KrF₃ in P2₁/c, #14 by HSE06+D3 → average Kr-site bond length (first coordination sphere) 1.858 Å